First-principles data

RuTa [P4/mmm, No. 123] (-1.5% uniaxial strain along [001]) was studied in r²SCAN, where its strain averaged over the two transverse directions equals 0.519 %.
Within r²SCAN, Ag2Co2In3Sb3 [P3m1, No. 156] (-1.2% uniaxial strain along [1-100]) is found to have a strain averaged over the two transverse directions of 0.494 %.
CoGaAl [P42/mmc] (+1% uniaxial strain along [001]) was studied in r²SCAN, where its strain averaged over the two transverse directions equals -0.232 %.
Within r²SCAN+D3(BJ), Bi2Se6Sr3 [R-3m, No. 166] (+1.2% uniaxial strain along [1-100]) is found to have a strain averaged over the two transverse directions of -0.368 %.
Within r²SCAN, PSiTi [P4/nmm, No. 129] (+1.5% uniaxial strain along [110]) is found to have a strain averaged over the two transverse directions of -0.199 %.
Pb4Se5Sn [R-3m, No. 166] (-1.2% uniaxial strain along [1-100]) was studied in r²SCAN, where its strain averaged over the two transverse directions equals 0.375 %.
Within r²SCAN+rVV10, MoS4Ta [P-6m2, No. 187] (-0.5% uniaxial strain along [0001]) is found to have a strain averaged over the two transverse directions of 0.000 %.
CuO2Zn [P3m1, No. 156] (-2% uniaxial strain along [1-100]) was studied in r²SCAN, where its strain averaged over the two transverse directions equals 0.781 %.
Co2PdPt [P4/mmm, No. 123] (-0.5% uniaxial strain along [001]) was studied in GGA-PBEsol, where its strain averaged over the two transverse directions equals 0.150 %.
InIr2Y [P6_3/mmc, No. 194] (+4.5% uniaxial strain along [1-100]) was studied in r²SCAN, where its strain averaged over the two transverse directions equals -1.758 %.
Within r²SCAN, CoTa2 [I4/mcm, No. 140] (-3% uniaxial strain along [110]) is found to have a strain averaged over the two transverse directions of 1.224 %.
Within HSE, 3R-AgAlO2 (-2.4% uniaxial strain along [1-100]) is found to have a strain averaged over the two transverse directions of 0.464 %.